K2AgSnBr6 (space group I4/m) by r2SCAN+rVV10 -> interband contribution to ε2 at 3 eV 1.4, interband contribution to ε2 at 5 eV 3.9